First-principles data

| Formula | Symmetry | System | Method | Result |
|---|---|---|---|---|
| GeMn3N2 | P6_3/mmc | - | SOGGA11 | near-Fermi-level density of states (DOS, window half-width ≈ 0.4 eV) 0.871 states/eV per atom; spin polarization ratio near the Fermi energy -10.75 %; maximum atom-resolved spin moment 2.526 μ_B |
| GeLi8O8Sn | Amm2 | - | GGA-PBEsol | E_onset (α = 10 μm⁻¹) 3.927 eV; R at 589 nm 9.548 %; n at 589 nm 1.894; extinction coefficient at 589 nm 0.000; n at 193 nm 2.143; extinction coefficient at 193 nm 0.491 |
| MnP2W | P6_3/mmc | - | WC | near-Fermi-level density of states (DOS, window half-width ≈ 0.2 eV) 0.495 states/eV per atom; maximum atom-resolved spin moment 1.627 μ_B |
| MgPb2Te6Zn3 | P3m1 | same cell size and shape as MgHg2Zn3Te6 | HSE | calculated bandgap energy 1.0 eV |